First-principles data

- amorphous multicomponent oxide with In, Ga and Zn cations in a mole ratio of 1:3:6, O atom (neighbours Ga at 1.90 Å (which has 4 O), Zn at 2.02 Å (4 O), In at 2.10 Å (5 O), Zn at 2.41 Å (5 O); 2.47 Å from the defect) at an O vacancy (charge 0; the missing O was bonded to 1 In, 1 Ga and 2 Zn; nearest metals Zn at 1.6 Å, Zn at 1.7 Å, In at 2.2 Å, Ga at 2.4 Å and Zn at 2.8 Å), broadening = 1 eV, energy calibrated to expt. ZnO peak: r²SCAN with a full core hole (remark: not checked against measurements; a learned potential made the glass) O K-edge XAS peak cross-section (1st of 2 peaks) 0.89 Mb, σ$_{peak}$ (O K-edge, 2nd of 2 peaks) 0.73 Mb
- Cl-covered Ge(001)-2×1, reaction AsH3(g) + Cl* → AsH2* + HCl(g) (exchange with a surface group; the two bonds swap partners) at a surface Sn atom next to Ge, surface cell area 2.56 nm²: transition-state theory on HSE06-D3(BJ)//r²SCAN+rVV10 (remark: not checked against measurements) log10 of the reaction rate per free site in s⁻¹ from the gas at 1 Torr and 300 °C -2.2, log10 of the reaction rate per free site in s⁻¹ from the gas at 1 Torr and 400 °C -1.5, log10 of the reaction rate per free site in s⁻¹ from the gas at 1 Torr and 500 °C -1.0, log k (base 10, s⁻¹) referenced to the adsorbed state, T = 300 °C 6.0, log k (base 10, s⁻¹) referenced to the adsorbed state, T = 400 °C 6.9, log k (base 10, s⁻¹) referenced to the adsorbed state, T = 500 °C 7.6
- gas-phase reaction RuCl4 + HCOOH → Ru(HCOO)Cl3 + HCl: CCSD(T)//ωB97X-D3(BJ) (ωB97X-V for some structures) (remark: the same calculation in ωB97M-V missed its lab check on transition metals' reaction enthalpies; a ground state's spin is unsure) enthalpy of reaction at 298 K 10.0 kJ/mol
- tetragonal KNbO$_{3}$(001) film (space group P4mm) between two short-circuited NbO$_{2}$-terminated SrNbO$_{3}$(001) electrodes, 17 cation planes thick, ending in KO, cubic perovskite SrNbO3 strained to fit the film, started as one domain, polarity named as it started: LDA on r²SCAN+rVV10 geometries (remark: the same calculation in HSE06 missed its lab check; the film split into two opposed domains, so its polarization and field are only means; sensitive to the k-mesh; carriers spilled into the film in r2SCAN+rVV10, so barriers and fields reflect a pinned band edge, not the interface; rough, as the potential in the film isn't linear) conduction-band offset from the electrode Fermi level (P away from the interface) -0.49 eV, φ$_{Bn}$ at the interface where P points from the film into the electrode -0.49 eV, p-type SBH (polarization away from the interface) 1.98 eV, depth of the valence-band maximum below the electrode Fermi level (P toward the interface) 1.97 eV